Calculated properties

Q: What does HSE06 hybrid DFT give for Te substituting for Cd in zinc-blende CdS in F-43m (1 in 16) (remark: doubtful: it includes the strain energy of another functional's geometry)?
A: The substitution energy is 3.16 eV.

Q: What does HSE06+D3 give for a 2D sheet of Mg2SeI2 in R-3m (2 ML)?
A: The mean distance to the nearest neighbour is 2.815 Å, the height between the outermost atoms is 16.63 Å and the mean spacing of the layers is 10.14 Å.

Q: What does MACE-MPA-0 (machine-learned potential) give for the Al_{Zn} defect in SnZnRh4Sc2 in R-3m (site fraction 1/4)?
A: The substitution energy is -1.13 eV.

Task: estimate the BLYP result for Ga2PtMg6 in P31m.
Answer: density of states within about 0.4 eV of the Fermi level 0.353 states/eV per atom

Q: What does SOGGA give for the (10-10) face of Zn3PdPt2Zr3 in P-62m (6.2 Å thick) (remark: doubtful: it includes the strain energy of another functional's geometry)?
A: The surface energy is 2.27 J/m².

Task: estimate the r2SCAN meta-GGA result for AlLuMgO4 in R3m.
Answer: lattice constant a 3.350 Å and lattice constant c 24.75 Å

Task: estimate the r2SCAN meta-GGA result for the (100) face of ordered Sb2Se0.5Te2.5 in Imm2 (6.5 Å thick).
Answer: density of states within about 0.2 eV of the Fermi level 0.386 states/eV per atom

Q: What does r2SCAN meta-GGA give for a neutral Cl interstitial in RbCrCl3 in P-1 (30-atom cell, from the pure elements) (remark: not the ground state)?
A: The formation energy is -1.17 eV.

Q: What does HSEsol give for Ir2Ta2La in I4/mmm?
A: The density of states within about 0.4 eV of the Fermi level is 0.496 states/eV per atom, the shear modulus (Hill average) is 63.61 GPa, the Young's modulus (Hill average) is 170.2 GPa, the elastic constant C11 is 288.1 GPa, the elastic constant C12 is 140.2 GPa and the elastic constant C13 is 127.3 GPa.

Q: What does DFT (PBEsol) give for the Ge_{As} defect (8-fold site) in Ca6As3O2 in Fmmm (site fraction 1/9)?
A: The density of states within about 0.4 eV of the Fermi level is 0.461 states/eV per atom.

Q: What does r2SCAN meta-GGA give for the (010) surface of TiW3 in Immm (8.9 Å film)?
A: The mean distance to the nearest neighbour is 2.674 Å, the distance between the film's outermost nuclei is 6.747 Å and the shortest distance between two atoms is 2.643 Å.

Q: What does r2SCAN meta-GGA give for the (100) face of AuSrAs in I4_1md (8.8 Å thick)?
A: The density of states within about 0.2 eV of the Fermi level is 0.338 states/eV per atom.

Q: What does DFT-LDA give for the (100) face of Rb2SiH5F in I4mm (5.7 Å thick)?
A: The electron affinity is 1.92 eV.

Q: What does r2SCAN meta-GGA give for InIrHf in P-62m?
A: The density of states within about 0.2 eV of the Fermi level is 0.314 states/eV per atom.

Task: estimate the HSE06 hybrid DFT result for the (100) face of Ga3VNb4 in I4/mcm (10.1 Å thick) (remark: doubtful: it includes the strain energy of another functional's geometry).
Answer: surface energy 2.78 J/m²

Task: estimate the HSE12s result for a 2D sheet of ordered InSe0.75S0.25 in P2/m (2 ML).
Answer: electron affinity 4.30 eV

Q: What does r2SCAN meta-GGA give for the (010) face of Sc3P2 in Pnma (7.5 Å thick)?
A: The density of states within about 0.2 eV of the Fermi level is 0.749 states/eV per atom.

Q: What does HSE06 hybrid DFT give for the neutral Rh_{In} defect (site 2 of 4) in In7Rh4Y3 in P-1 (28-atom supercell, elemental reference states) (remark: doubtful: it includes the strain energy of another functional's geometry)?
A: The formation energy is 0.41 eV.

Task: estimate the HSE06 hybrid DFT result for a neutral Re vacancy in ReSSe in I-4m2 (24-atom cell, from the pure elements) (remark: doubtful: it includes the strain energy of another functional's geometry).
Answer: formation energy 3.95 eV

Task: estimate the RS-DDH result for the Sc_{Ti} defect in ordered BaZr0.5Ti0.5O3 in P4mm (site fraction 1/4) (remark: doubtful: the k-mesh, or the interpolation on it, may be too coarse).
Answer: net spin moment of the cell 0.500 μB and largest spin moment on one atom 0.135 μB

Task: estimate the r2SCAN meta-GGA result for Pt substituting for Ag in BaPdAg in P-6m2 (1 in 12).
Answer: lattice constant a 4.666 Å, lattice constant c 4.382 Å, mean distance from the doped site to its 3 nearest neighbours 2.644 Å and change in volume per atom -0.664 %

Q: What does r²SCAN+SOC give for a neutral Y vacancy in YOs3B2 in P6/mmm (36-atom cell, from the pure elements) (remark: doubtful: it includes the strain energy of another functional's geometry)?
A: The formation energy is 4.51 eV.

Q: What does HSE06 hybrid DFT give for the neutral V_{F} defect (site 2 of 5) in AgBaF5 in P-1 (28-atom supercell, elemental reference states) (remark: doubtful: it includes the strain energy of another functional's geometry)?
A: The formation energy is 1.63 eV.

Q: What does HSE06 hybrid DFT give for the (110) face of VGaO4 in Cmcm (13.8 Å thick)?
A: The computed smallest direct gap is 1.744 eV.

Q: What does HSE06 hybrid DFT give for the Mo_{V} defect in V2AgScO7 in C2 (site fraction 1/6)?
A: The lattice constant a is 7.280 Å, the lattice constant b is 8.691 Å, the lattice constant c is 4.990 Å, the mean distance from the doped site to its 4 nearest neighbours is 1.816 Å and the change in volume per atom is 1.401 %.

Q: What does r2SCAN meta-GGA give for the neutral V_{Pt} defect (next to 6 Au and 6 Pt) in Au4Pt5 in I4/mmm (27-atom host supercell)?
A: The mean outward shift of the defect site's first shell of neighbours is -0.049 Å and the largest shift of a host atom is 0.127 Å.

Task: estimate the MS-PBEl result for PtNiNb in Pmmn (remark: doubtful: it includes the strain energy of another functional's geometry).
Answer: formation energy -0.52 eV per atom

Task: estimate the HSE06 hybrid DFT result for Hg2CdTe3 in Cmc2_1.
Answer: formation energy -0.37 eV per atom

Q: What does r²SCAN+SOC give for the (100) surface of CaMg2Ir in Cmcm (10.6 Å film) (remark: doubtful: it includes the strain energy of another functional's geometry)?
A: The surface energy is 1.09 J/m².

Q: What does SCAN+rVV10 give for FeGaCu2S4 in C2?
A: The net magnetic moment is 0.60 μB per atom.

Q: What does HSE06 hybrid DFT give for the neutral Cu_{i} defect in ordered In0.125Ga0.75Al0.125N in F-43m (32-atom host supercell)?
A: The computed widest gap near the Fermi level is 2.264 eV and the computed gap between filled and empty levels is 0.000 eV.

Q: What does r2SCAN meta-GGA give for the neutral Ni_{Pt} defect in In3NiPt2La3 in P31m (27-atom supercell, elemental reference states)?
A: The formation energy is 1.96 eV.